DFT results

Sr2CrNbO6 (space group Fm-3m, no. 225), spin polarisation off by RPA@r²SCAN → energy relative to the FM-initialized state 1393 meV per Cr atom
Nb3CrC2N2 (space group P3m1, no. 156), magnetic moments reversed on every other (0001) plane by r2SCAN (remark: doubtful: it includes the strain energy of another functional's geometry) → energy relative to the FM-initialized state -1.60 meV per Cr atom
Zr2Nb3CrN6 (space group P3m1, no. 156), magnetic moments reversed on every other (0001) plane by HSE06 (remark: doubtful: it includes the strain energy of another functional's geometry) → energy relative to the FM-initialized state 17.90 meV per Cr atom
CrHfF6 (space group I4/mmm), no spin by RPA@r²SCAN → energy relative to the FM-initialized state 1766 meV per Cr atom
Cr4ZrSe8 (space group P-3m1, no. 164), magnetic moments reversed on every other (10-10) plane by r2SCAN (remark: doubtful: it includes the strain energy of another functional's geometry) → energy relative to the FM-initialized state 31.60 meV per Cr atom
CrIn2Se2S2 (space group Imma), spins alternating (110) planes by LDA (remark: doubtful: it includes the strain energy of another functional's geometry) → energy relative to the FM-initialized state 51.62 meV per Cr atom
CsRbMgCrH6 (space group P3m1, no. 156), spin polarisation off by PBEsol → energy relative to the FM-initialized state 893.7 meV per Cr atom
Cr2Ga2SeS5 (space group Cm, no. 8), magnetic moments reversed on every other (001) plane by r2SCAN (remark: doubtful: it includes the strain energy of another functional's geometry) → energy relative to the FM-initialized state 13.07 meV per Cr atom
Cs2LiCrH6 (space group P-3m1, no. 164), spin polarisation off by LDA → energy relative to the FM-initialized state 1608 meV per Cr atom
CrIBr2 (space group C2, no. 5), magnetic moments reversed on every other (100) plane by r2SCAN (remark: doubtful: it includes the strain energy of another functional's geometry) → energy relative to the FM-initialized state 15.28 meV per Cr atom
CrGaSe3 (space group P21/m), spins alternating (010) planes by HSE06 (remark: doubtful: it includes the strain energy of another functional's geometry) → energy relative to the FM-initialized state 16.55 meV per Cr atom
LaCrCl2F4 (space group I4/mmm, no. 139), spin polarisation off by r2SCAN → energy relative to the FM-initialized state 3067 meV per Cr atom
Cr2Te2BrI (space group Pmm2, no. 25), magnetic moments reversed on every other (010) plane by MS0 (remark: doubtful: it includes the strain energy of another functional's geometry) → energy relative to the FM-initialized state 30.79 meV per Cr atom
AgCrF5 (space group Immm, no. 71), spin polarisation off by r2SCAN (remark: doubtful: it includes the strain energy of another functional's geometry) → energy relative to the FM-initialized state 1534 meV per Cr atom
NaCrHfTe4 (space group Cm), spins alternating (010) planes by HSE06 (remark: doubtful: it includes the strain energy of another functional's geometry) → energy relative to the FM-initialized state 0.01 meV per Cr atom
Cr5Al2CN2 (space group R-3m), no spin by LDA (remark: doubtful: it includes the strain energy of another functional's geometry) → energy relative to the FM-initialized state 2.73 meV per Cr atom